rev-vdW-DF2 run on reaction I2* → 2 I* on Ru/Si-terminated CsCl-type RuSi(110) (remark: this method missed its lab check; no saddle, as the path falls straight to the products; a reactant or product has no intact minimum) finished: energy of the proposed path's top relative to the gas-phase reactant = -1.22 eV
RPBE//rev-vdW-DF2 run on AlH(CH3)2* dissociation into Al(CH3)2* and H* on Al-terminated Al3Ti(110) with 17.9 preadsorbed Ti atoms per nm², 1.4 nm² cell (remark: the surface itself rearranges; the program warned about an electronic state; no saddle, as the path falls straight to the products; a reactant or product has no intact minimum) finished: energy of the proposed path's top relative to the gas-phase reactant = -2.95 eV